Computed values

* BiAlO3 in #160, +2.4% biaxial strain in the (0001) plane, other dimensions held: r2SCAN energy relative to the unstrained cell 14.35 meV/atom, mean in-plane stress, positive in tension 8.581 GPa
* ordered In0.75Ga0.25Te in #156: PBEsol+D3 lowest optical phonon at the zone centre (negative if imaginary) 17.48 cm⁻¹
* NbN in #225: PBEsol density of states within about 0.2 eV of the Fermi level 0.479 states/eV per atom, mean Fermi velocity 8.445 10⁵ m/s, energy relative to the wurtzite structure -284.6 meV/atom
* SnSi2Ge3 in P3m1, -0.8% biaxial strain in the (11-20) plane: PBE strain normal to the (11-20) plane 0.389 %
* Si6C in #160, -1.5% uniaxial strain along [11-20]: PBE density of states within about 0.4 eV of the Fermi level 0.098 states/eV per atom
* Cs2SrSiO4 in #164: PW91 density of states within about 0.2 eV of the Fermi level 0.531 states/eV per atom
* HfSnCl6 in #149, at 3 GPa: PBE+D3(BJ) volume 25.4 Å³/atom
* SnCd3Se2Te2 in #99: LDA calculated band gap 0.00 eV